Computed values

1. Ag4BeGe2S7 in Cc: the study of doping limits (r²SCAN, against HSE06's band edges) n-type Fermi-level pinning position below the conduction band edge 0.662 eV, p-type Fermi-level pinning energy above the valence-band maximum 0.12 eV
2. Sr12Bi12O32(SO4) in P1, no spin: DFT-r2SCAN calculated energy band gap 0.31 eV
3. tau-Zr2Co21B6, (111) surface plane: the study of adsorption in BEEF-vdW (on RPBE's structures) Bayesian error estimate σ for the adsorption energy of oxygen (BEEF-vdW) 0.21 eV
4. AlTe8Se7O32 in P1: r²SCANh (remark: the magnetic order is undecided) maximum local magnetic moment 0.17 μB, saturation magnetization 0.02 T